transition-state theory with Eckart tunneling on PW6B95-D3(BJ)//ωB97X-D3(BJ) gives the gas-phase protolysis MoHCp(CO)3 + N2H4 → MoH(NH2NH)(CO)3 + CpH (remark: the same calculation in ωB97M-V missed its lab check on rates) a log10 k_HPL at 100 °C (k in cm³/molecule/s) of -34.5, a log10 k_HPL at 200 °C (k in cm³/molecule/s) of -30.4, a log10 k_HPL at 300 °C (k in cm³/molecule/s) of -27.7 and a log10 k_HPL at 400 °C (k in cm³/molecule/s) of -25.7.
transition-state theory with Eckart tunneling on CCSD(T)//ωB97X-D3(BJ) predicts that the reaction of HfF₃I with HI to form HfF₂I₂ and HF in the gas phase (remark: the same calculation in ωB97M-V missed its lab check on rates; its basis overbinds saddles with such heavy atoms, so the barrier is probably too low) has a log10 k_HPL at 100 °C (k in cm³/molecule/s) of -18.1, a log10 k_HPL at 200 °C (k in cm³/molecule/s) of -17.1, a log10 k_HPL at 300 °C (k in cm³/molecule/s) of -16.4 and a log10 k_HPL at 400 °C (k in cm³/molecule/s) of -15.9.
transition-state theory with Eckart tunneling on r2SCAN-D4//ωB97X-D3(BJ) gives the gas-phase oxidative addition Rh(hfac)(CO) + CH₄ → RhH(hfac)(CH₃)(CO) (hfac: hexafluoroacetylacetonate) (remark: the same calculation in ωB97M-V missed its lab check on rates; overstated, as the saddle lies below the reactants; may be far slower at low pressure) a log10 k_HPL at 100 °C (k in cm³/molecule/s) of -9.2, a log10 k_HPL at 200 °C (k in cm³/molecule/s) of -9.2, a log10 k_HPL at 300 °C (k in cm³/molecule/s) of -9.3 and a log10 k_HPL at 400 °C (k in cm³/molecule/s) of -9.4.
transition-state theory with Eckart tunneling on PW6B95-D3(BJ)//ωB97X-D3(BJ) gives the gas-phase protolysis RhCl(CO)2 + CH3C(O)OH → Rh(CH3C(O)O)(CO)2 + HCl (remark: the same calculation in ωB97M-V missed its lab check on rates; overstated, as the saddle lies below the reactants) a log10 k_HPL at 100 °C (k in cm³/molecule/s) of -12.9, a log10 k_HPL at 200 °C (k in cm³/molecule/s) of -13.4, a log10 k_HPL at 300 °C (k in cm³/molecule/s) of -13.7 and a log10 k_HPL at 400 °C (k in cm³/molecule/s) of -13.9.
transition-state theory with Eckart tunneling on PW6B95-D3(BJ)//ωB97X-D3(BJ) gives the gas-phase protonolysis MoO₂F₂ + HN(CH₃)₂ → MoO₂(N(CH₃)₂)F + HF (remark: the same calculation in ωB97M-V missed its lab check on rates) a log10 k_HPL at 100 °C (k in cm³/molecule/s) of -18.8, a log10 k_HPL at 200 °C (k in cm³/molecule/s) of -17.9, a log10 k_HPL at 300 °C (k in cm³/molecule/s) of -17.3 and a log10 k_HPL at 400 °C (k in cm³/molecule/s) of -16.8.
transition-state theory with Eckart tunneling on ωB97M-V//ωB97X-D3(BJ) (ωB97X-V for some structures) predicts that WF₆ + In(CH₃)₃ → W(CH₃)F₅ + In(CH₃)₂F (gas-phase ligand exchange) (remark: not checked against measurements) has a log10 k_HPL at 100 °C (k in cm³/molecule/s) of -23.2, a log10 k_HPL at 200 °C (k in cm³/molecule/s) of -21.5, a log10 k_HPL at 300 °C (k in cm³/molecule/s) of -20.4 and a log10 k_HPL at 400 °C (k in cm³/molecule/s) of -19.6.
transition-state theory with Eckart tunneling on r2SCAN-D4//ωB97X-D3(BJ) gives the SiH₂N(CH₃)₂ + CHF₃ abstraction channel of the gas-phase SiH₃N(CH₃)₂ + CF₃ reaction a log10 k_HPL at 100 °C (k in cm³/molecule/s) of -13.8, a log10 k_HPL at 200 °C (k in cm³/molecule/s) of -13.8, a log10 k_HPL at 300 °C (k in cm³/molecule/s) of -13.8 and a log10 k_HPL at 400 °C (k in cm³/molecule/s) of -13.8.
transition-state theory with Eckart tunneling on r2SCAN-D4//ωB97X-D3(BJ) gives VOCl₃ + Al(C₂H₅)₃ → VO(C₂H₅)Cl₂ + Al(C₂H₅)₂Cl (gas-phase ligand exchange) (remark: not checked against measurements; a lower saddle may exist; one step's saddle wasn't found in DFT; overstated, as the saddle lies below the reactants) a log10 k_HPL at 100 °C (k in cm³/molecule/s) of -11.7, a log10 k_HPL at 200 °C (k in cm³/molecule/s) of -12.6, a log10 k_HPL at 300 °C (k in cm³/molecule/s) of -13.1 and a log10 k_HPL at 400 °C (k in cm³/molecule/s) of -13.5.
transition-state theory with Eckart tunneling on ωB97M-V//ωB97X-D3(BJ) gives the gas-phase ligand metathesis V(N(CH₃)₂)4 + SiH₂Cl₂ ⟶ V(N(CH₃)₂)3Cl + SiH₂ClN(CH₃)₂ (remark: not checked against measurements; part of the path wasn't followed, so the barrier may be higher) a log10 k_HPL at 100 °C (k in cm³/molecule/s) of -19.8, a log10 k_HPL at 200 °C (k in cm³/molecule/s) of -19.0, a log10 k_HPL at 300 °C (k in cm³/molecule/s) of -18.5 and a log10 k_HPL at 400 °C (k in cm³/molecule/s) of -18.1.
transition-state theory with Eckart tunneling on r2SCAN-D4//ωB97X-D3(BJ) gives the gas-phase silylation RhCl(PF3)2 + SiHCl3 → Rh(SiCl3)(PF3)2 + HCl (remark: not checked against measurements; overstated, as the saddle lies below the reactants) a log10 k_HPL at 100 °C (k in cm³/molecule/s) of -12.9, a log10 k_HPL at 200 °C (k in cm³/molecule/s) of -13.3, a log10 k_HPL at 300 °C (k in cm³/molecule/s) of -13.6 and a log10 k_HPL at 400 °C (k in cm³/molecule/s) of -13.8.
transition-state theory with Eckart tunneling on PW6B95-D3(BJ)//ωB97X-D3(BJ) gives the gas-phase insertion Pt(MeCp)(CH3)3 + SiHCl → Pt(SiHClCH3)(MeCp)(CH3)2 (remark: the same calculation in ωB97M-V missed its lab check on rates; may be far slower at low pressure) a log10 k_HPL at 100 °C (k in cm³/molecule/s) of -15.7, a log10 k_HPL at 200 °C (k in cm³/molecule/s) of -15.7, a log10 k_HPL at 300 °C (k in cm³/molecule/s) of -15.6 and a log10 k_HPL at 400 °C (k in cm³/molecule/s) of -15.6.
transition-state theory with Eckart tunneling on PBE0-D3(BJ)//ωB97X-D3(BJ) predicts that the gas-phase abstraction TaH3Cp2 + CH3 → TaH2Cp2 + CH4 (remark: not checked against measurements; strong spin-orbit coupling is left out) has a log10 k_HPL at 100 °C (k in cm³/molecule/s) of -12.9, a log10 k_HPL at 200 °C (k in cm³/molecule/s) of -12.8, a log10 k_HPL at 300 °C (k in cm³/molecule/s) of -12.8 and a log10 k_HPL at 400 °C (k in cm³/molecule/s) of -12.7.
transition-state theory with Eckart tunneling on ωB97M-V//ωB97X-D3(BJ) gives the gas-phase ligand exchange via proton transfer Ga(CH₃)₃ + CH₃CH(CH₃)OH → Ga(CH₃CH(CH₃)O)(CH₃)₂ + CH₄ (remark: this method missed its lab check on rates) a log10 k_HPL at 100 °C (k in cm³/molecule/s) of -19.4, a log10 k_HPL at 200 °C (k in cm³/molecule/s) of -18.6, a log10 k_HPL at 300 °C (k in cm³/molecule/s) of -18.0 and a log10 k_HPL at 400 °C (k in cm³/molecule/s) of -17.5.
transition-state theory with Eckart tunneling on r2SCAN-D4//ωB97X-D3(BJ) predicts that the gas-phase ligand exchange Rh(hfac)(CO)2 + BH3 → RhH(CO)2 + BH2OC(CF3)(CHC(CF3)(O)) (hfac: hexafluoroacetylacetonate) (remark: not checked against measurements; one step's saddle wasn't found in DFT; overstated, as the saddle lies below the reactants) has a log10 k_HPL at 100 °C (k in cm³/molecule/s) of -9.5, a log10 k_HPL at 200 °C (k in cm³/molecule/s) of -9.7, a log10 k_HPL at 300 °C (k in cm³/molecule/s) of -10.3 and a log10 k_HPL at 400 °C (k in cm³/molecule/s) of -10.7.
transition-state theory with Eckart tunneling on ωB97M-V//ωB97X-D3(BJ) predicts that the gas-phase ligand exchange MoO2(acac)2 + Al(CH3)2Cl → MoO2(acac)Cl + Al(acac)(CH3)2 (acac: acetylacetonate) (remark: not checked against measurements; overstated, as the saddle lies below the reactants) has a log10 k_HPL at 100 °C (k in cm³/molecule/s) of -9.6, a log10 k_HPL at 200 °C (k in cm³/molecule/s) of -9.7, a log10 k_HPL at 300 °C (k in cm³/molecule/s) of -10.5 and a log10 k_HPL at 400 °C (k in cm³/molecule/s) of -11.2.
transition-state theory with Eckart tunneling on PW6B95-D3(BJ)//ωB97X-D3(BJ) gives the gas-phase protolysis Sc(Me-amd)Cp2 + HCl → ScCp2Cl + HMe-amd (HMe-amd: N,N'-dimethylacetamidine, Me-amd: N,N'-dimethylacetamidinate) (remark: the same calculation in ωB97M-V missed its lab check on rates; overstated, as the saddle lies below the reactants) a log10 k_HPL at 100 °C (k in cm³/molecule/s) of -13.9, a log10 k_HPL at 200 °C (k in cm³/molecule/s) of -14.1, a log10 k_HPL at 300 °C (k in cm³/molecule/s) of -14.3 and a log10 k_HPL at 400 °C (k in cm³/molecule/s) of -14.3.
transition-state theory with Eckart tunneling on PW6B95-D3(BJ)//ωB97X-D3(BJ) predicts that the gas-phase protolysis SiClI3 + HI → SiI4 + HCl (remark: the same calculation in ωB97M-V missed its lab check on rates) has a log10 k_HPL at 100 °C (k in cm³/molecule/s) of -36.8, a log10 k_HPL at 200 °C (k in cm³/molecule/s) of -31.9, a log10 k_HPL at 300 °C (k in cm³/molecule/s) of -28.6 and a log10 k_HPL at 400 °C (k in cm³/molecule/s) of -26.3.
transition-state theory with Eckart tunneling on PBE0-D3(BJ)//ωB97X-D3(BJ) gives the gas-phase protolysis Ti(NH2)3F + NH3 → Ti(NH2)4 + HF (remark: the same calculation in ωB97M-V missed its lab check on rates) a log10 k_HPL at 100 °C (k in cm³/molecule/s) of -25.5, a log10 k_HPL at 200 °C (k in cm³/molecule/s) of -22.1, a log10 k_HPL at 300 °C (k in cm³/molecule/s) of -20.3 and a log10 k_HPL at 400 °C (k in cm³/molecule/s) of -19.2.
transition-state theory with Eckart tunneling on r2SCAN-D4//ωB97X-D3(BJ) predicts that the reaction of Mo(NH₂)F₅ with NH₃ to form Mo(NH₂)₂F₄ and HF in the gas phase (remark: the same calculation in ωB97M-V missed its lab check on rates) has a log10 k_HPL at 100 °C (k in cm³/molecule/s) of -20.1, a log10 k_HPL at 200 °C (k in cm³/molecule/s) of -18.8, a log10 k_HPL at 300 °C (k in cm³/molecule/s) of -18.0 and a log10 k_HPL at 400 °C (k in cm³/molecule/s) of -17.4.
transition-state theory with Eckart tunneling on PBE0-D3(BJ)//ωB97X-D3(BJ) gives the gas-phase protolysis Ta(CH3O)2(CH3)Cl2 + CH3OH → Ta(CH3O)3Cl2 + CH4 (remark: the same calculation in ωB97M-V missed its lab check on rates) a log10 k_HPL at 100 °C (k in cm³/molecule/s) of -15.7, a log10 k_HPL at 200 °C (k in cm³/molecule/s) of -15.5, a log10 k_HPL at 300 °C (k in cm³/molecule/s) of -15.4 and a log10 k_HPL at 400 °C (k in cm³/molecule/s) of -15.3.
transition-state theory with Eckart tunneling on PW6B95-D3(BJ)//ωB97X-D3(BJ) gives the gas-phase silylation Sc(acac)3 + SiH4 → Sc(SiH3)(acac)2 + Hacac (Hacac: acetylacetone (enol), acac: acetylacetonate) (remark: not checked against measurements) a log10 k_HPL at 100 °C (k in cm³/molecule/s) of -42.5, a log10 k_HPL at 200 °C (k in cm³/molecule/s) of -36.4, a log10 k_HPL at 300 °C (k in cm³/molecule/s) of -32.4 and a log10 k_HPL at 400 °C (k in cm³/molecule/s) of -29.6.
transition-state theory with Eckart tunneling on PW6B95-D3(BJ)//ωB97X-D3(BJ) predicts that the gas-phase protolysis WO2Cl2 + PH3 → WO2(PH2)Cl + HCl (remark: the same calculation in ωB97M-V missed its lab check on rates) has a log10 k_HPL at 100 °C (k in cm³/molecule/s) of -29.8, a log10 k_HPL at 200 °C (k in cm³/molecule/s) of -26.3, a log10 k_HPL at 300 °C (k in cm³/molecule/s) of -24.0 and a log10 k_HPL at 400 °C (k in cm³/molecule/s) of -22.3.
transition-state theory with Eckart tunneling on PW6B95-D3(BJ)//ωB97X-D3(BJ) gives the gas-phase ligand exchange Mo(CH2CHCH2)Cp(CO)2 + TiCl4 → MoCpCl(CO)2 + Ti(CH2CHCH2)Cl3 (remark: not checked against measurements) a log10 k_HPL at 100 °C (k in cm³/molecule/s) of -34.3, a log10 k_HPL at 200 °C (k in cm³/molecule/s) of -30.2, a log10 k_HPL at 300 °C (k in cm³/molecule/s) of -27.6 and a log10 k_HPL at 400 °C (k in cm³/molecule/s) of -25.7.
transition-state theory with Eckart tunneling on PBE0-D3(BJ)//ωB97X-D3(BJ) predicts that the reaction of GeH₃OCH₃ with CH₃OH to form GeH₂(OCH₃)₂ and H₂ in the gas phase (remark: the same calculation in ωB97M-V missed its lab check on rates) has a log10 k_HPL at 100 °C (k in cm³/molecule/s) of -32.9, a log10 k_HPL at 200 °C (k in cm³/molecule/s) of -29.1, a log10 k_HPL at 300 °C (k in cm³/molecule/s) of -26.5 and a log10 k_HPL at 400 °C (k in cm³/molecule/s) of -24.7.
transition-state theory with Eckart tunneling on r2SCAN-D4//ωB97X-D3(BJ) gives the gas-phase ligand exchange Cp2MoH2 + SiCl₄ → Cp2Mo(H)Cl + SiHCl₃ (remark: not checked against measurements) a log10 k_HPL at 100 °C (k in cm³/molecule/s) of -34.0, a log10 k_HPL at 200 °C (k in cm³/molecule/s) of -30.0, a log10 k_HPL at 300 °C (k in cm³/molecule/s) of -27.4 and a log10 k_HPL at 400 °C (k in cm³/molecule/s) of -25.5.
transition-state theory with Eckart tunneling on CCSD(T)//ωB97X-D3(BJ) predicts that the gas-phase insertion pathway from BBr₃ + SiF₂ to BBr₂SiBrF₂ (remark: the same calculation in ωB97M-V missed its lab check on rates; may be far slower at low pressure; its basis overbinds saddles with such heavy atoms, so the barrier is probably too low) has a log10 k_HPL at 100 °C (k in cm³/molecule/s) of -16.1, a log10 k_HPL at 200 °C (k in cm³/molecule/s) of -15.7, a log10 k_HPL at 300 °C (k in cm³/molecule/s) of -15.4 and a log10 k_HPL at 400 °C (k in cm³/molecule/s) of -15.1.
transition-state theory with Eckart tunneling on r2SCAN-D4//ωB97X-D3(BJ) predicts that the reaction of SnClI with HI to form SnI₂ and HCl in the gas phase (remark: the same calculation in ωB97M-V missed its lab check on rates; overstated, as the saddle lies below the reactants) has a log10 k_HPL at 100 °C (k in cm³/molecule/s) of -10.3, a log10 k_HPL at 200 °C (k in cm³/molecule/s) of -10.9, a log10 k_HPL at 300 °C (k in cm³/molecule/s) of -11.3 and a log10 k_HPL at 400 °C (k in cm³/molecule/s) of -11.6.
transition-state theory with Eckart tunneling on PW6B95-D3(BJ)//ωB97X-D3(BJ) predicts that the gas-phase ligand exchange SiH2ClCH3 + AlH3 → SiH3Cl + AlH2(CH3) (remark: not checked against measurements) has a log10 k_HPL at 100 °C (k in cm³/molecule/s) of -24.0, a log10 k_HPL at 200 °C (k in cm³/molecule/s) of -21.9, a log10 k_HPL at 300 °C (k in cm³/molecule/s) of -20.5 and a log10 k_HPL at 400 °C (k in cm³/molecule/s) of -19.4.
transition-state theory with Eckart tunneling on r2SCAN-D4//ωB97X-D3(BJ) predicts that IrCl(CO)₃ + SiH(CH₃)₃ → IrH(CO)₃ + SiCl(CH₃)₃ (gas-phase ligand exchange) (remark: not checked against measurements) has a log10 k_HPL at 100 °C (k in cm³/molecule/s) of -19.7, a log10 k_HPL at 200 °C (k in cm³/molecule/s) of -18.9, a log10 k_HPL at 300 °C (k in cm³/molecule/s) of -18.3 and a log10 k_HPL at 400 °C (k in cm³/molecule/s) of -17.9.
transition-state theory with Eckart tunneling on CCSD(T)//ωB97X-D3(BJ) predicts that the reaction of Sn(NH₂)Cl₃ with NH₃ to form Sn(NH₂)₂Cl₂ and HCl in the gas phase (remark: the same calculation in ωB97M-V missed its lab check on rates; its basis overbinds saddles with such heavy atoms, so the barrier is probably too low) has a log10 k_HPL at 100 °C (k in cm³/molecule/s) of -20.4, a log10 k_HPL at 200 °C (k in cm³/molecule/s) of -19.0, a log10 k_HPL at 300 °C (k in cm³/molecule/s) of -18.0 and a log10 k_HPL at 400 °C (k in cm³/molecule/s) of -17.3.
transition-state theory with Eckart tunneling on CCSD(T)//ωB97X-D3(BJ) predicts that the gas-phase protolysis Ga(C2H5)F2 + HF → GaF3 + C2H6 (remark: the same calculation in ωB97M-V missed its lab check on rates; its basis overbinds saddles with such heavy atoms, so the barrier is probably too low) has a log10 k_HPL at 100 °C (k in cm³/molecule/s) of -20.8, a log10 k_HPL at 200 °C (k in cm³/molecule/s) of -19.2, a log10 k_HPL at 300 °C (k in cm³/molecule/s) of -18.2 and a log10 k_HPL at 400 °C (k in cm³/molecule/s) of -17.4.
transition-state theory with Eckart tunneling on r2SCAN-D4//ωB97X-D3(BJ) gives Al(CH₃CH(CH₃)O)(CH₃)₂(g) + CH₃SH(g) → Al(CH₃CH(CH₃)O)(CH₃S)(CH₃)(g) + CH₄(g) (remark: the same calculation in ωB97M-V missed its lab check on rates) a log10 k_HPL at 100 °C (k in cm³/molecule/s) of -16.1, a log10 k_HPL at 200 °C (k in cm³/molecule/s) of -16.0, a log10 k_HPL at 300 °C (k in cm³/molecule/s) of -15.8 and a log10 k_HPL at 400 °C (k in cm³/molecule/s) of -15.7.